Task: estimate the r2SCAN+rVV10 result for P42/nmc tetragonal HfO2, Ca on 3.12% of cation sites, compensating O vacancies on 1.56% of O sites (lattice-matched to the polar phase's (001) plane under -2% biaxial strain, own minimum-energy orientation, cation disorder from a single Hf31CaO63 SQS).
Answer: mean Bader charge of Ca 1.57 e, mean Bader charge of Hf 2.73 e and mean Bader charge of O -1.37 e